Computed values

1. Sn2O3 [P21/c, No. 14], same cell size and shape as Pb2O3: DFT-PBEsol calculated band gap 1.04 eV